Simulation summary

Calculations on SrCaCd2Sn2 in P3m1, No. 156 with DFT-HSE06 yield a lowest zone-center optical phonon frequency (negative if imaginary) of 71.20 1/cm.